CsNa2Be6(BO3)5 (C2, monoclinic), temperature: 600 / Boltzmann equation in r2SCAN / mean ratio of phonon line width to phonon frequency at 600 K (DFT-BTE, r2SCAN): 10.67 %
Sr2La2O5 (Cmce, orthorhombic) / Boltzmann equation in r2SCAN / mean ratio of phonon line width to phonon frequency at 600 K (DFT-BTE, r2SCAN): 10.87 %